Calculated properties

When CsTaOBrCl₃ (space group P1, triclinic) is calculated with DFT-HSE06, the theoretical band gap is 3.8 eV.
When Ta₄GaSiN₂ (space group P6̄m2, hexagonal) is calculated with DFT-PBEsol, the average DOS within approximately ±0.2 eV of the Fermi level is 0.352 states/eV per atom, the G_VRH is 93.59 GPa, the polycrystalline Young's modulus (Hill) is 248.7 GPa, the second-order elastic constant C11 is 319.3 GPa, the second-order elastic constant C12 is 193.6 GPa and the second-order elastic constant C13 is 197.3 GPa.
We ran rVV10 on PtCl₃I (space group C2/m, monoclinic) (+1.2% biaxial strain in the (001) plane) and found that its maximum first-shell Cl–neighbour separation r_max is 2.477 angstrom and its out-of-plane strain ε_⊥ for the (001) orientation is -1.601 %.
We ran DFT-PBEsol on Ga5PSb4 (space group R3m) and found that its formation energy from the elements is -0.1 eV per atom.
When Mg₂LaZn₂ (space group I4/mmm, tetragonal) (-3% biaxial strain in the (110) plane, other dimensions held) is calculated with DFT-HSE06, the average DOS within approximately ±0.2 eV of the Fermi level is 0.648 states/eV per atom, the E_strained − E_unstrained is 17.38 meV atom⁻¹ and the mean in-plane stress (negative in compression) is -4.238 GPa.
We ran r²SCAN+D4 on CaMgZnAl (space group F-43m) (at 1.5 GPa) and found that its V/N is 20 Å³/atom.
We ran MACE-MPA-0+D3(BJ) (machine-learned potential) on Cs₃AgAuI (space group I4/mmm, tetragonal) and found that its G_VRH is 7.19 GPa, its polycrystalline Young's modulus (Hill) is 18.01 GPa, its highest Gamma-point phonon wavenumber of the calculated cell is 77.98 cm-1, its mixing energy relative to Cs₃Au₂I and Cs₃Ag₂I in the P4/mmm structure is 1.128 meV atom⁻¹, its Hill-averaged Poisson ratio is 0.252 and its polycrystalline longitudinal sound velocity is 1.991 km/s.
We ran DFT-HSE06 on LiMoOsIn (space group F4̄3m, cubic) and found that its compression modulus is 193 GPa.
When B3NP2 (space group Imm2) (+3.6% uniaxial strain along [001]) is calculated with GW (G₀W₀@HSE06), the theoretical lowest direct bandgap is 2.344 eV.
We ran PET-OMat-S (machine-learned potential) on Cs₂PbBr₄ (space group C2/m, monoclinic) (+2% biaxial strain in the (010) plane) and found that its V/N is 44 Å³/atom.
When ScGaTe₃ (space group Cmc2₁, orthorhombic) is calculated with BEEF-vdW, the theoretical lowest direct bandgap is 0.348 eV.
When Au₂GeSTe₂ (space group P3m1, trigonal) is calculated with DFT-PBEsol, the theoretical band gap is 0.0 eV.
When ZnSnBi₂ (space group I4̄2d, tetragonal) is calculated with DFT (LDA), the V/N is 33 Å³/atom.
When Ru₂AgNi (space group P4mm, tetragonal) is calculated with SCAN, the average DOS within approximately ±0.2 eV of the Fermi level is 0.995 states/eV per atom and the mean carrier speed at the Fermi energy is 3.685 10⁵ m/s.
We ran TASK on NaLiMgS₂ (space group I4̄m2, tetragonal) and found that its conduction-band effective mass is 0.60 m_e.
We ran r²SCAN+D3(BJ)-ATM on BaCdLa₂O₅ (space group Immm, orthorhombic) and found that its harmonic mean of the directional hole effective masses is 1.059 m_e.